DFT results

| formula | symmetry | theory | superconducting temperature by isotropic Eliashberg theory in r2SCAN [K] | experiment |
|---|---|---|---|---|
| half-Heusler PdMgSb | - | isotropic Eliashberg theory in r2SCAN | 0.0 | - |
| perovskite NbCaO3 | - | isotropic Eliashberg theory in r2SCAN | 0.2 | - |
| dihafnium silicide | I4/mcm | isotropic Eliashberg theory in r2SCAN | 0.0 | - |
| CuIn2Se4 | I-4 | isotropic Eliashberg theory in r2SCAN | 0.0 | - |
| ScZr2N3 | Immm | isotropic Eliashberg theory in r2SCAN | 3.5 | - |
| Pr7Pt3 | P63mc | isotropic Eliashberg theory in r2SCAN | 1.6 | - |
| GaZnNi | P63/mmc | isotropic Eliashberg theory in r2SCAN | 0.0 | - |
| TaGeSi | P3212 | isotropic Eliashberg theory in r2SCAN | 4.6 | - |
| ThYAs2 | I41/amd | isotropic Eliashberg theory in r2SCAN | 0.0 | - |
| Sc5Ge3 | P63/mcm | isotropic Eliashberg theory in r2SCAN | 0.0 | - |
| zirconium diarsenide | Pnma | isotropic Eliashberg theory in r2SCAN | 0.0 | - |
| Ta6Zn7 | R-3m | isotropic Eliashberg theory in r2SCAN | 0.0 | - |
| DyCu4Zn2 | I4/mmm | isotropic Eliashberg theory in r2SCAN | 0.3 | - |
| Ni12Y2P7 | P-6 | isotropic Eliashberg theory in r2SCAN | 0.2 | - |
| Rh4GeAs3 | Pm | isotropic Eliashberg theory in r2SCAN | 1.8 | - |
| Sc6N5 | C2/m | isotropic Eliashberg theory in r2SCAN | 0.0 | - |
| Ga5Pt3Y2 | Cmc21 | isotropic Eliashberg theory in r2SCAN | 1.3 | - |
| LuPt5 | Cmmm | isotropic Eliashberg theory in r2SCAN | 0.7 | - |
| Ni2Sc3 | I4/mmm | isotropic Eliashberg theory in r2SCAN | 0.2 | - |
| Pa5Hf | C2/m | isotropic Eliashberg theory in r2SCAN | 1.3 | - |
| CaZn2 | Imma | isotropic Eliashberg theory in r2SCAN | 0.1 | - |
| HfScGe4 | Amm2 | isotropic Eliashberg theory in r2SCAN | 0.0 | - |
| fcc platinum | - | isotropic Eliashberg theory in r2SCAN | 1.7 | superconducting temperature 0.0019 K (only powdered Pt superconducts) |
| Sc6GeS3 | C2/m | isotropic Eliashberg theory in r2SCAN | 0.0 | - |